DFT results

formula	space group	functional	remark	mixing enthalpy with respect to Pmmm GeSiO4 and Pmmm SnSiO4 [meV per atom]
orthorhombic Ge1 O8 Si2 Sn1	Pmmm, #47	SevenNet-0 (machine-learned potential)	doubtful: the cell and its end members may not have kept one structure	12.09